Within RPBE//rev-vdW-DF2, the reaction HCOOH* → COOH* + H* on Ru(0001) precovered with 1.3 hfac per nm² (1.59 nm² cell, hfac: hexafluoroacetylacetonate) (remark: not checked against measurements; an adsorbed state may be short-lived) is found to have a reaction energy (each species adsorbed separately) of -0.34 eV. A W interstitial (Wᵢ) in monoclinic hafnium(IV) oxide in P2₁/c (μ_tot(q = +1) = 1 μB, μ_tot(q = 0) = 0 μB) was studied in HISS (remark: the spin is unsure; this method missed its lab check), where its transition level above valence band (+1/0) equals 5.27 eV and its transition level below conduction band (+1/0) equals 1.31 eV. GaAs (F-43m) with Hf on 1.56% of the Ga sites (3.4×10²⁰ cm⁻³) (periodic array of neutral dopants, at the undoped r2SCAN lattice, no spin-orbit coupling) was studied in LAK on r²SCAN geometries (remark: not checked against measurements), where its share of the conduction band edge on Hf equals 0.1 % and its spin splitting of the conduction band edge (minority minus majority) equals 0.003 eV. The etch step (*O)3Si(OH) + H2O(g) + H2O(g) → (*O)2Si(OH)2 + *OH + H2O(g) (H2O breaking the Si-O back bond, with a second H2O as the proton's relay) on (101̄0) α-quartz SiO₂ bearing 7.6 vicinal OH groups per nm² (in-plane cell area of 1.31 nm²) was studied in transition-state theory on HSE06-D3(BJ)//r²SCAN+rVV10 (remark: r2SCAN+rVV10 missed its lab check on barriers; a lower path may exist; the products lie above the transition state), where its log10 of the rate constant of crossing the barrier in s⁻¹ (from the adsorbed state, 25 °C) equals -29.7, its log10 of the rate constant of crossing the barrier in s⁻¹ (from the adsorbed state, 250 °C) equals -11.7 and its log10 of the rate constant of crossing the barrier in s⁻¹ (from the adsorbed state, 600 °C) equals -2.0. Within r²SCAN, an O atom (bonded to 3 In; 3.69 Å from the defect) at interstitial H (charge -1; as a hydroxyl; nearest metals In at 2.6 Å, In at 2.8 Å, In at 2.8 Å, In at 2.8 Å and In at 2.8 Å) in In-Zn-O in the amorphous phase (In:Zn at. ratio 5:1) (remark: such values missed their lab check; a learned potential made the glass; it may ionize in a larger cell; metals trap two of the electrons, and in HSE06 such forms are almost never as stable as charge +1; includes a lasting rearrangement of the glass; the sign means little, as η is near 1) is found to have a quadrupole coupling C_Q of ¹⁷O of 3.96 MHz and a field-gradient asymmetry η of 0.92. gaseous S(NEtMe)2⁺ (doublet, cation of: bis(ethylmethylamido)sulfur) was studied in ωB97X-D3(BJ), where its Hirshfeld charge on the S atom equals 0.33 e, its least positive Hirshfeld charge on one ethylmethylamido ligand equals 0.23 e, its most positive Hirshfeld charge on one ethylmethylamido ligand equals 0.44 e, its Hirshfeld spin population on the S atom equals 0.39, its lowest Hirshfeld spin population on one ethylmethylamido ligand equals 0.06 and its highest Hirshfeld spin population on one ethylmethylamido ligand equals 0.55. The complex formed by a vacancy on the Ga sublattice and a Si-for-As substitution (VGa–SiAs) in zinc blende gallium monoarsenide (charge -1, spin 1/2, about Cs symmetry, nucleus: Ga with 4 As at 2.45 to 2.47 Å, 2.46 Å from the atom with the most spin) was studied in HSE (remark: this charge is never the stable one; the isotropic part lacks core polarization), where its principal ⁶⁹Ga hyperfine value (smallest in size) equals -42.6 MHz, its principal ⁶⁹Ga hyperfine value (middle in size) equals -49.2 MHz and its principal ⁶⁹Ga hyperfine value (largest in size) equals -52.6 MHz. Ga_As near the interface of Al₂O₃-capped, cation-terminated In₀.₅Ga₀.₅As(001) (8.0 Å into the In0.5Ga0.5As from interface 1, the upper cation-terminated (001) face of In0.5Ga0.5As against Al2O3, at a site bonded to 2 Ga + 2 In, Fermi level at the VBM of In0.5Ga0.5As, against α-Ga and grey As) was studied in HSE (remark: one site in one model; a hybrid's energy for a metal is a doubtful reference; not checked against measurements), where its formation energy (charge +2) equals 2.72 eV, its formation energy (charge +1) equals 2.38 eV, its formation energy (charge 0) equals 2.29 eV, its formation energy (charge -1) equals 2.74 eV and its formation energy (charge -2) equals 3.52 eV. An O atom (bonded to 3 In and 1 Zn; to 2 In and 1 Zn without the defect; 3.35 Å from the defect) at interstitial H (charge -1; as a hydroxyl; nearest metals Zn at 2.3 Å, In at 2.5 Å, In at 2.7 Å, In at 2.8 Å and In at 2.9 Å) in In-Zn-O in the amorphous phase (In:Zn at. ratio 2:1) was studied in r²SCAN (remark: not checked against measurements; a learned potential made the glass; it may ionize in a larger cell; metals trap two of the electrons, and in HSE06 such forms are almost never as stable as charge +1; without the cell's charged background, about 0.2 eV higher per unit of positive charge; with the core hole its sign may differ), where its initial-state O 1s binding-energy shift (relative to its element's mean in the defect-free film) equals -0.18 eV and its initial-state O 1s binding-energy shift (relative to the same atom without the defect) equals -0.13 eV. titanium monoaluminide in P4/mmm (L1_0, shear on (111) along [112̄] with the remaining stress components relaxed to zero) was studied in RPBE (remark: past the first instability in r2SCAN), where its true shear stress (at 14% shear strain) equals 4.55 GPa, its true shear stress (at 17.5% shear strain) equals 5.11 GPa, its true shear stress (at 21% shear strain) equals 5.35 GPa, its true shear stress (at 22.8% shear strain) equals 5.29 GPa and its true shear stress (at 24.5% shear strain) equals 5.11 GPa. Within PBE0-D3(BJ)//ωB97X-D3(BJ), the gas-phase ligand exchange GeH2Cl2 + SiH4 → GeH3Cl + SiH3Cl (remark: not checked against measurements) is found to have a reaction enthalpy at 298 K of -16.2 kJ/mol. A surface Y atom (bonded to 6 O, and to S of the adsorbate; 1.5 Å below the adsorbate-free surface's top heavy atom) beside reacted EtSH (split into C2H5S (on Y) and H (on O)) on (111) facet of Y₂O₃ in the bixbyite structure, hydroxylated to 3.1 bridging OH per nm² (coverage = 0.52/nm2) was studied in r²SCAN+rVV10 (remark: other products may be lower), where its shortest bond length Y-O equals 2.16 Å, its longest bond length Y-O equals 2.77 Å and its bond length Y-S (to the adsorbate) equals 2.92 Å.